| crystal | symmetry | theory | (ρλ)_max (worst transport axis) [×10⁻¹⁶ Ω m²] |
|---|---|---|---|
| Ti6FeCo | Amm2 | r2SCAN | 63.4 |